Calculated properties

HSE06 predicts that an In_{Hf}-Nb_{Hf} pair in monoclinic HfO2 (total magnetization (μB): 1 for q = -1, 2 for q = -2, metastable minimum for q = -1) (remark: the pair isn't bound at some charges; such energies were too low in their lab check) has a vertical transition energy for radiative electron capture, initial charge state -1 of 0.07 eV and a vertical absorption energy for exciting an electron from the defect at charge -2 to the conduction band of 1.86 eV.

r²SCAN gives InP (space group P63mc, #186) (WZ, [10-10] tension, other σ_ij = 0) a volumetric strain at a tensile strain of 15% of 7.6 %, a volumetric strain at a tensile strain of 17.5% of 9.0 %, a volumetric strain at a tensile strain of 18.4% of 9.6 %, a volumetric strain at a tensile strain of 20% of 10.8 % and a volumetric strain at a tensile strain of 22.5% of 13.4 %.

LAK on r2SCAN geometries predicts that an In atom (bonded to 6 O; 3.23 Å from the defect) at an O vacancy with one H 3.7 Å away (charge -1; as H on metal; the missing O was bonded to 4 In; the metals nearest to the vacant site are Ga at 1.7 Å, In at 1.7 Å, In at 1.8 Å, In at 3.2 Å and Zn at 3.6 Å) in amorphous indium gallium zinc oxide with an atomic ratio of In:Ga:Zn = 4:1:1 (remark: such values missed their lab check, which had only other elements; a learned potential made the glass; it may ionize in a larger cell; metals trap two of the electrons, and in HSE06 such forms are almost never as stable as charge +1) has a C_Q(¹¹⁵In) of -182 MHz.

harmonic transition-state theory on optB88-vdW//rev-vdW-DF2 gives reaction of adsorbed Ni(tmeda)Cl2 with adsorbed AlH3 to give adsorbed Ni(tmeda)Cl and adsorbed AlH3Cl on Al-terminated NiAl(100) (tmeda: tetramethylethylenediamine) (remark: the same calculation in rev-vdW-DF2 missed its lab check on barriers) a base-10 logarithm of the per-site forward rate constant in s⁻¹ at 200 °C and unit coverages of 7.7, a base-10 logarithm of the per-site forward rate constant in s⁻¹ at 300 °C and unit coverages of 8.7, a base-10 logarithm of the per-site forward rate constant in s⁻¹ at 400 °C and unit coverages of 9.4 and a log10 of the reverse rate constant in s⁻¹ at 300 °C, per site at unit coverages of 7.1.

transition-state theory with Eckart tunneling on CCSD(T)//ωB97X-D3(BJ) gives the bimolecular gas-phase exchange WCl6 + GeH4 → WHCl5 + GeH3Cl (remark: not checked against measurements; part of the path wasn't followed, so the barrier may be higher; its basis overbinds saddles with such heavy atoms, so the barrier is probably too low) a log10 k at 100 °C (high-pressure limit, k in cm³ molecule⁻¹ s⁻¹) of -26.0, a log10 k at 200 °C (high-pressure limit, k in cm³ molecule⁻¹ s⁻¹) of -23.1, a log10 k at 300 °C (high-pressure limit, k in cm³ molecule⁻¹ s⁻¹) of -21.2 and a log10 k at 400 °C (high-pressure limit, k in cm³ molecule⁻¹ s⁻¹) of -19.8.

r2SCAN ΔSCF on r2SCAN+rVV10 geometries predicts that an O atom (in C4H10AlO; bonded to C and Al, and to Ti of the surface) of the adsorbed product of the step AlMe2(OiPr) → AlMe(OiPr)* + Me* on pristine TiN(100) (adsorbed at an areal density of 0.86/nm²) (remark: its lab check passed, but had no case like this; the program warned about the relaxation's electronic state; the product may have lower forms; the hole is probably overscreened in this small cell) has an O 1s binding energy (referenced to the Fermi level, calibrated to one measured line) of 532.52 eV.

HSE06 on r2SCAN geometries gives an O atom (bonded to 2 Ga and 1 Zn; 2.92 Å from the defect) at interstitial H (charge +1; as a hydroxyl; nearest metals Ga at 2.4 Å, Zn at 2.6 Å, Ga at 2.7 Å, Ga at 2.9 Å and Zn at 3.0 Å) in amorphous In-Ga-Zn oxide (In:Ga:Zn = 1:3:2) (remark: such values missed their lab check; a learned potential made the glass) a ¹⁷O quadrupole coupling C_Q (eQV_zz/h) of 5.55 MHz.

DD-PBE0 on HSE06 geometries gives Sn on Mg's site in MgO (space group Fm-3m) (charge +1, spin 1/2, about Oh symmetry, nucleus: Mg with 6 O at 2.06 to 2.11 Å, 4.25 Å from the atom with the most spin, mean of 6 alike) (remark: this charge is never the stable one; the isotropic part lacks core polarization) a ²⁵Mg isotropic hyperfine coupling constant of -5.08 MHz and an anisotropic ²⁵Mg hyperfine coupling constant b (A∥ = a + 2b) of -0.35 MHz.